Compound	Symmetry	Functional	Remark	Highest-frequency Γ mode without LO–TO splitting [1/cm]
trigonal PbAu2ZnGa	P3m1	DFT-r2SCAN	doubtful: it relaxed to a cell whose proportions differ from the given one's by over 8%; without LO-TO splitting	161